DFT results

## RbCaSbCl6 [P312]
AM05 results
formation energy from the elements: -1.62 eV atom⁻¹

## tetragonal BiGa2Rh4Nb4Sb [I-4]
hybrid DFT (HSE06) results
formation energy from the elements: -0.65 eV atom⁻¹

## monoclinic TaZr2C2 [C2/c]
MACE-MPA-0 (machine-learned potential) results
formation energy from the elements: -0.74 eV atom⁻¹

## orthorhombic InYS3 [Pnma]
DFT (LDA) results
formation energy from the elements: -1.47 eV atom⁻¹

## hexagonal Ga3Pd2Sr [P6/mmm]
PET-OMat-S (machine-learned potential) results
formation energy from the elements: -0.61 eV atom⁻¹

## tetragonal Pt2Hf2Ca [I4/mmm]
MS-B86bl results
formation energy from the elements: -0.89 eV atom⁻¹

## Al6As5Sb [P-4m2]
DFT (LDA) results
formation energy from the elements: -0.43 eV atom⁻¹

## tetragonal RbKO [P4/nmm]
hybrid DFT (HSE06) results
formation energy from the elements: -0.81 eV atom⁻¹

## rhombohedral AgFeCa2O6 [R-3]
DFT (PBEsol) results
formation energy from the elements: -1.64 eV atom⁻¹

## RbScCdBr6 [P312]
DFT (LDA) results
remark: doubtful: it includes the strain energy of another functional's geometry
formation energy from the elements: -1.72 eV atom⁻¹

## Sc3GaP4 [Pm]
DFT (PBEsol) results
formation energy from the elements: -0.91 eV atom⁻¹

## Li3LuSc2Te6 [P-31m]
DFT (PBEsol) results
formation energy from the elements: -1.22 eV atom⁻¹

## cubic Al2AgNi [Fm-3m]
DFT (PBEsol) results
formation energy from the elements: -0.29 eV atom⁻¹

## orthorhombic Pd3K2Te4 [Fmmm]
r2SCAN+rVV10+SOC results
formation energy from the elements: -0.67 eV atom⁻¹

## tetragonal Zn4Ca [I4/mmm]
DFT (r2SCAN) results
formation energy from the elements: -0.24 eV atom⁻¹

## Zn4SeTe3 [Amm2]
DFT (PBEsol) results
formation energy from the elements: -0.45 eV atom⁻¹

## orthorhombic Hg2Mn5S6Se [Imm2]
DFT (PBEsol) results
remark: not the ground state
formation energy from the elements: -0.30 eV atom⁻¹

## tetragonal Cu3Te2 [P4mm]
SCAN results
formation energy from the elements: -0.06 eV atom⁻¹

## SrScNiAs2 [I-4m2]
SCAN+rVV10 results
formation energy from the elements: -1.00 eV atom⁻¹

## In3AlS6 [R3]
DFT (PBEsol) results
formation energy from the elements: -0.71 eV atom⁻¹

## rhombohedral Mg4CdS4Se [R3m]
vdW-DF3-opt2 results
remark: doubtful: it includes the strain energy of another functional's geometry
formation energy from the elements: -1.35 eV atom⁻¹

## tetragonal InCuTiZr [P4mm]
RPA@r2SCAN results
remark: doubtful: it includes the strain energy of another functional's geometry
formation energy from the elements: -0.17 eV atom⁻¹

## trigonal HfIn2N3 [P-3m1]
DFT (PBEsol) results
remark: doubtful: two programs disagree under PBEsol
formation energy from the elements: -0.38 eV atom⁻¹

## tetragonal InIr2Hf [I4/mmm]
PET-OMAD-S (machine-learned potential) results
formation energy from the elements: -0.64 eV atom⁻¹